Au<sub>5</sub>Li<sub>6</sub>Na (Immm); DFT (r2SCAN); energy of formation: -0.47 eV/atom